Computed values

Compound  Case  Theory  Remark  Effective coordination number of Ge  Mean bond length of Ge [Å]  Effective coordination number of Hf  Mean bond length of Hf [Å]  Effective coordination number of Zr  Mean bond length of Zr [Å]
tetragonal Hf₀.₅Zr₀.₅O₂:Ge (P42/nmc, Ge at 6.25% of cations)  in-plane cell vectors of the polar phase's (111) plane scaled by +1% biaxial strain, own orientation of lowest energy, one special quasi-random Hf₁₅Zr₁₅Ge₂O₆₄ cell  r²SCAN+rVV10  the tetragonal cell is distorted, and is tetragonal only on average  4.0  1.793  6.2  2.115  6.6  2.144